DFT results

* FrBe2BO3F2 (R32), -1% equibiaxial strain in (0001): LDA calculated smallest direct gap 5.231 eV
* PtNiCuAl3 (P4mm): PBEsol bulk modulus 165 GPa